Simulation summary

Calculations on a free-standing (100) film of 6 cation layers cut from polar orthorhombic (Pca21) HfO2 (polar axis c, with 1 × (O replaced by 2 F) on each face per 25 Å² cell) with HSE06 on r²SCAN+rVV10 geometries (remark: not checked against measurements) yield a surface energy (mean of both faces, relative to the crystal and free HF and H2O at 0 K) of -0.01 J/m^2, a relative energy (references: monoclinic P21/c bulk, free HF and free H2O, 0 K) of 69.7 meV per cation, an E(parent bulk) − E(monoclinic P21/c bulk) of 72.4 meV per cation, an energy of the exchange reaction between the bare film and HF, evolving H2O, per O replaced by 2 F (negative if exothermic) of -2.421 eV, an absolute vacuum-level difference between the two surfaces of 0.00 eV and an ionisation energy change ΔIE from the bare film (bulk band-edge reference, two-face average) of 0.31 eV.
With r²SCAN+rVV10, we obtain for an unsupported (100) nanosheet comprising 6 cationic layers of orthorhombic Pca21-ZrO2 (polar axis [001], HF-covered surfaces (1 HF/26 Å² each)) (remark: not checked against measurements) a surface energy (mean of both faces, relative to the crystal and free HF at 0 K) of 0.22 J/m^2, a total energy referenced to the bulk monoclinic (P21/c) crystal and isolated HF molecules at T = 0 K of 93.8 meV per cation, an E(parent bulk) − E(monoclinic P21/c bulk) of 34.8 meV per cation and a [E(slab + n HF) − E(bare slab) − n E(HF)]/n of -2.482 eV.
Calculations on a free-standing (111) slab of monoclinic (P21/c) Hf0.5Zr0.5O2 with 8 cation layers (Hf and Zr alternating from plane to plane, clean and uncapped) with r²SCAN+rVV10 (remark: not checked against measurements) yield a surface energy (mean of both faces) of 1.64 J/m^2, a relative energy ΔE referenced to monoclinic P21/c bulk of 314.2 meV per cation and an absolute vacuum-level difference between the two surfaces of 0.02 eV.